According to DFT (r2SCAN), hexagonal CaMgIn<sub>6</sub> (space group P-6m2, #187) has a ħω_p of 6.88 eV, an RMS Fermi velocity of 10.0 ×10⁵ m/s, a ρ<sub>0</sub> × λ of 10.9 ×10⁻¹⁶ Ω m², a minimum plasma frequency of 6.81 eV, a Drude plasma energy (maximum over directions) of 7.02 eV and a ρλ product along the best axis of 10.4 ×10⁻¹⁶ Ω m².